Co2Fe5 in Fmmm, orthorhombic, biaxially strained by +0.8% in the (001) plane by r²SCAN → magnetic moment 2.41 μB per atom
alpha-cobalt in P63/mmc, hexagonal by GGA-PBEsol → magnetic moment 1.58 μB per atom [measured: saturation moment per atom 1.72 μB (bulk)]
GdLiO4Si in Pnma, orthorhombic by PBE+U → magnetic moment 1.00 μB per atom
Co2NiRh in Pmm2, orthorhombic by GGA-PBEsol → magnetic moment 1.21 μB per atom